GFN1-xTB (tight binding) gives Sb substituting for Ge in Si3C2Ge (P3m1) (1 in 4) a density of states within about 0.4 eV of the Fermi energy of 0.178 states/eV per atom.

r2SCAN gives a thin (001)-oriented layer of CoRu (roughly 12 Å in thickness, outermost Ru sites occupied by Mn) a calculated band-gap energy of 0.00 eV.

MACE-MPA-0 (machine-learned potential) predicts that HfZr$_{2}$TiNbN$_{5}$ (Imm2, #44) has an aggregate shear-wave velocity V$_{S}$ of 3.663 km s⁻¹ and a Debye characteristic temperature from elastic data of 542.3 K.

PBEsol predicts that Zn$_{\mathrm{Al}}$ (site 2 of 4) in Ag$_{2}$CuAl$_{9}$ (P4/mmm, #123) (on 1 of 36 sublattice sites) has a density of states within about 0.4 eV of the Fermi energy of 0.365 states/eV per atom.